| Formula | System | Functional | Forming C–S bond length [angstrom] | Forming-bond C-S Mayer BO |
|---|---|---|---|---|
| gas-phase transition state leading from CH₃CH₂SH + Si(OCH₃)(OSiH₃)₃ to Si(OH)(OSiH₃)₃ + CH₃CH₂SCH₃ | singlet path; second reactant: a molecular model of a methoxy group; surface modeled: silica | ωB97X-D3(BJ) | 2.66 | 0.53 |